The adsorbed product of the step O-H* + SiH(NMe2)3 → O-SiH(NMe2)2* + HNMe2 on chlorinated α-Al₂O₃(0001) (5.1 terminal Cl/nm², 5.1 bridging OH/nm²) (at a coverage of 0.73/nm²) was studied in r2SCAN on r2SCAN+rVV10 geometries (remark: the product may have lower forms), where its shift of the vacuum level by the adsorbate (relative to the adsorbate-free surface) equals -1.21 eV.
Within r2SCAN on r2SCAN+rVV10 geometries, intact adsorbed Si2Cl6 on bare monoclinic HfO2(-111) (coverage 0.76 per nm²) (remark: at best metastable, as a reacted form is lower) is found to have a shift of the vacuum level by the adsorbate (relative to the adsorbate-free surface) of 0.56 eV.